Within ωB97X-D3(BJ), gaseous SbEt2 (name: diethylantimony) is found to have a r(Sb-C) (center to ligand) of 2.155 Å and an angle between two Sb–C bonds of 95 °. Within ωB97X-D3(BJ), gaseous Sb(vinyl)2⁺ (singlet, cation of: divinylantimony) is found to have a r(Sb-C) (center to ligand) of 2.058 Å and an angle between two Sb–C bonds of 99 °. gaseous Sb(vinyl) (name: vinylantimony) was studied in ωB97X-D3(BJ), where its r(Sb-C) (center to ligand) equals 2.108 Å. gaseous Sb(tBu)Cl2 was studied in PBE0-D3(BJ), where its d_Sb-C (central atom-ligand bond) equals 2.187 Å, its d_Sb-Cl (central atom-ligand bond) equals 2.354 Å, its q(Sb) of the central atom, IAO equals 0.92 e and its QTAIM atomic charge q(Sb) at the central atom equals 1.37 e.